crystal; case; functional; remark; dopant formation energy with rutile TiO₂ as source and monoclinic HfO₂ as sink [eV per Ti]; ΔE_vac(doped) − ΔE_vac(undoped) with ΔE_vac taken as dopant-side face minus far face [eV]
unsupported (1̄11) nanosheet comprising 6 cationic layers of m-HfO₂ (P21/c); bare, doped with 1 Ti for Hf per 44 Å² cell, dopants in the outermost cation layer; r2SCAN on r2SCAN+rVV10 geometries; not checked against measurements; 0.056; 0.15